DFT results

1. Pt2Ni2GeSi3 in Pm, uniaxial strain ∥ [100]: +1.5%: WC density of states within about 0.2 eV of the Fermi energy 0.261 states/eV per atom